DFT results

crystal & symmetry & system & theory & remark & result & lab value \\
\hline
PtPd2Cu9 & P4/mmm & -3% uniaxial strain along [100] & EAM (force field) & - & V/N 12.3 A^3/atom & - \\
C5H10N2NiO8 & P-1 & - & HSE06 & - & magnetic moment 0.08 μB/atom & - \\
Au3La3Sb2AsH3 & R3, rhombohedral & - & PET-MAD-S 1.6 (machine-learned potential) & - & bulk modulus K 70 GPa & - \\
SnSi7C2 & Cm, monoclinic & under biaxial strain of -1.6% in the (001) plane & MACE-MPA-0 (machine-learned potential) & - & E_strain 3.697 meV/atom; mean in-plane stress (negative in compression) -2.162 GPa & - \\
CuAuPtFe & I-4m2, tetragonal & - & MS2 & - & magnetic moment 0.92 μB/atom & - \\
N-diniobium pentoxide & - & under biaxial strain of +1.5% in the (100) plane & PBEsol & - & calculated Eg^dir 1.959 eV & unstrained Nb2O5 (orthorhombic, Pbam): band gap 3.5 eV \\
HfBi2BaO6 & R3, rhombohedral & with the lattice vectors of SrBi2HfO6 & PBEsol & - & absorption edge at α = 10 μm⁻¹ 3.049 eV; spectral reflectance at 589 nm 21.21 %; index of refraction at 589 nm 2.708; extinction coefficient κ (λ = 589 nm) 0.000; index of refraction at 193 nm 2.041; extinction coefficient κ (λ = 193 nm) 1.626 & - \\
Zn2CdSTe2 & C222, orthorhombic & under biaxial strain of -1% in the (001) plane & HSE12 & - & calculated Eg^dir 1.081 eV & - \\
Co2LaB2 & I4/mmm, tetragonal & under uniaxial strain of +3% in the [001] direction, other dimensions fixed & PBEsol & - & electronic DOS in a window of about ±0.2 eV centered on the Fermi energy 0.462 states/eV per atom; E_strain 6.794 meV/atom; uniaxial stress σ (positive in tension) 5.504 GPa & - \\
AlB4Sb5 & Imm2, orthorhombic & - & BEEF-vdW & - & calculated Eg^dir 0.257 eV & - \\
LiGeBiSe3 & P3m1, trigonal & - & GAM & without LO-TO splitting & top zone-centre optical mode 244 cm-1 & - \\
GaRu3 & Pm-3m, cubic & with the lattice vectors of Fe3Ga & revTPSS & - & electronic DOS in a window of about ±0.2 eV centered on the Fermi energy 1.119 states/eV per atom; average Fermi velocity 3.407 10⁵ m/s & - \\
InIrNbLi & F-43m, cubic & - & PET-OMAD-S (machine-learned potential) & - & V/N 15.6 A^3/atom & - \\
Ni3Pt2Si4 & P3m1, trigonal & - & HSE06 & doubtful: it relaxed to a cell whose proportions differ from the given one's by over 8% & E_f -0.40 eV/atom & - \\
Cu2PtSc2 & I4/mmm, tetragonal & - & HISS & - & calculated energy gap 0.00 eV & - \\
Ba2PtPdGe4 & Amm2 & - & PBEsol & - & electronic DOS in a window of about ±0.2 eV centered on the Fermi energy 0.359 states/eV per atom & - \\
Sn2V & Fddd, orthorhombic & - & PBEsol & - & θD from elastic constants 329.9 K & - \\
SnCuNi2 & P4/mmm, tetragonal & - & WC & - & electronic DOS in a window of about ±0.2 eV centered on the Fermi energy 0.566 states/eV per atom; average Fermi velocity 4.524 10⁵ m/s & - \\
AlGaIn2Sb2As2 & Cm, monoclinic & uniaxial strain ε = -0.8% along [001] & LDA & - & calculated energy gap 0.00 eV & - \\
In2PdPtLa & P4/nmm, tetragonal & under +0.75% shear between [110] and [001] & OFR2 & doubtful & electronic DOS in a window of about ±0.2 eV centered on the Fermi energy 0.679 states/eV per atom & - \\
Fe5ZrTa4 & P4/mmm, tetragonal & at p = 6 GPa & N12 & - & electronic DOS in a window of about ±0.2 eV centered on the Fermi energy 0.813 states/eV per atom; spin polarization near the Fermi level 68.28 %; maximum site-projected spin moment 0.987 μB & - \\
Pd3Sb & Pm-3m, cubic & - & PET-OMat-S (machine-learned potential) & - & E_f -0.37 eV/atom & - \\
Pb2BiTaO6 & Pmm2 & - & SCAN+rVV10 & - & calculated Eg^dir 1.761 eV & - \\
ZnMgSe2 & P4/mmm, tetragonal & - & PBEsol & - & C13 45.32 GPa; C33 129.4 GPa; C44 38.72 GPa; Hill-averaged Poisson ratio 0.267; polycrystalline longitudinal sound velocity 4.874 km s⁻¹; speed of sound (shear waves, polycrystal) 2.748 km s⁻¹ & - \\
hexagonal trilithium antimonide & P6_3/mmc, hexagonal & under biaxial strain of +3.6% in the (0001) plane & PBEsol & - & strain perpendicular to the (0001) plane -0.104 % & - \\
In3HgZn2Ba6 & Immm, orthorhombic & - & HSE06 & - & electronic DOS in a window of about ±0.4 eV centered on the Fermi energy 0.677 states/eV per atom & - \\
Sn2VSe6 & C2/m, monoclinic & uniaxial strain ε = +3% along [010] & rev-vdW-DF2 & - & magnetic moment 0.09 μB/atom & - \\
CdAg2SiS3Te & Cm, monoclinic & under biaxial strain of +2.4% in the (001) plane & PBEsol & - & V/N 23.7 A^3/atom & - \\
Sn3P2Se6 & P-3, trigonal & - & PET-MAD-S 1.6 (machine-learned potential) & - & V/N 27.6 A^3/atom & - \\
Ag3SO4F & P-43m, cubic & - & PBEsol & - & orientationally averaged effective hole mass (harmonic average) 1.328 m0; G_Hill 3.93 GPa; E_VRH 11.58 GPa; C11 81.92 GPa; C12 73.20 GPa & - \\
Mn6PtPd & Fm-3m & - & PET-OMat-S (machine-learned potential) & - & V/N 12.3 A^3/atom & - \\
Ti6Ge2Pt & P-62m, hexagonal & with the lattice vectors of Ti6Ge2Si & PET-MAD-S 1.6 (machine-learned potential) & - & bulk modulus K 141 GPa & - \\